{"formula": "CaCoH4", "sg": "Cmcm, No. 63", "xc": "r²SCAN", "m(Co) [μB]": 0.83}
{"formula": "Mn4Co8Ga3Si", "sg": "R-3m", "xc": "r²SCAN", "m(Si) [μB]": -0.07}
{"formula": "Rh2AsO6", "sg": "Pnnm, No. 58", "xc": "r²SCAN", "m(Rh) [μB]": 0.23}
{"formula": "NaEuAg2In4", "sg": "Amm2, No. 38", "xc": "r²SCAN", "m(Eu) [μB]": 6.85}
{"formula": "ZrTaMn2", "sg": "P4/mmm, No. 123", "xc": "r²SCAN", "m(Zr) [μB]": -0.16, "m(Ta) [μB]": -0.20, "m(Mn) [μB]": 0.56}
{"formula": "CeReH9", "sg": "P63/mmc", "xc": "r²SCAN", "m(Ce) [μB]": 1.28, "m(Re) [μB]": 0.12}
{"formula": "CaCu2GaF8", "sg": "C2/m, No. 12", "xc": "r²SCAN", "m(Cu) [μB]": 0.43}
{"formula": "LiFePuO6", "sg": "P42nm, No. 102", "xc": "r2SCAN+U", "m(Fe) [μB]": 3.20, "m(Pu) [μB]": 1.33}
{"formula": "Ti2IrAl", "sg": "F-43m", "xc": "r²SCAN", "m(Ir) [μB]": -0.11}
{"formula": "NaCuNpCl6", "sg": "P-31c, No. 163", "xc": "r2SCAN+U+rVV10", "m(Np) [μB]": 2.88}
{"formula": "Mn3OF5", "sg": "P-1, No. 2", "xc": "r2SCAN+U", "m(O) [μB]": -0.07}
{"formula": "Ba4As2P", "sg": "I-42d, No. 122", "xc": "r2SCAN+rVV10", "m(As) [μB]": 0.14, "m(P) [μB]": 0.12}